When tetragonal WHf2 (I4/mmm, No. 139) is calculated with r2SCAN, the volume is 19.9 Å³ per atom.
When orthorhombic AgYS2 (Pmm2, No. 25) is calculated with MS0, the energy of formation is -1.35 eV per atom.
When trigonal Zn3Fe2 (P-3m1, No. 164) is calculated with r2SCAN, the volume is 14.7 Å³ per atom.
We ran vdW-DF on orthorhombic TiZrN (Cmmm, No. 65) and found that its volume is 14.7 Å³ per atom.
When orthorhombic NiBa2N2 (Fmmm, No. 69) is calculated with r2SCAN+rVV10, the volume is 21.2 Å³ per atom.
We ran rVV10 on monoclinic SnSiSe3 (P21/c, No. 14) and found that its hole mass (harmonic mean over directions) is 0.728 m_e, its shear modulus (Hill average) is 13.20 GPa, its Young's modulus (Hill average) is 33.14 GPa, its highest zone-centre vibration of the computed cell is 441.4 cm⁻¹ and its Poisson's ratio (Hill average) is 0.255.
We ran MACE-MPA-0+D3(BJ) (machine-learned potential) on triclinic In2Sr2Si2PN5 (P1, No. 1) and found that its volume is 15.8 Å³ per atom.
When cubic perovskite caesium magnesium chloride (P = 1 GPa) is calculated with PBEsol (remark: without LO-TO splitting), the top optical phonon is 268 cm⁻¹.